| Formula | Symmetry | System | Functional | Remark | Isotropic ¹⁹³Ir hyperfine coupling a [MHz] |
|---|---|---|---|---|---|
| monoclinic InGaZnO$_4$ | #10 | iridium incorporated on the gallium sublattice, Ga and Zn ordered in rows, charge 0, spin 1, about Cs symmetry, nucleus: Ir with 5 O at 2.02 to 2.10 Å, part of the defect and with the most spin | PBEsol on HSE06 geometries | transition-metal guests' couplings missed their lab check; much of the isotropic part may be the PAW potential's error; the PAW potential made test molecules' isotropic parts too large; the orbital term is left out, and may be large; the isotropic part lacks core polarization | -14.3 |
| beta-Ga$_2$O$_3$ | #12 | iridium incorporated on the gallium sublattice, charge +1, spin 1/2, on the Ga site with 6 O at a mean 2.00 Å, about Cs symmetry, nucleus: Ir with 6 O at 1.95 to 2.04 Å, part of the defect and with the most spin | hybrid DFT (HSE06) | transition-metal guests' couplings missed their lab check; much of the isotropic part may be the PAW potential's error; the PAW potential made test molecules' isotropic parts too large; the orbital term is left out, and may be large; the isotropic part lacks core polarization; in a test radical the isotropic part was over 25% off the all-electron value | -68.0 |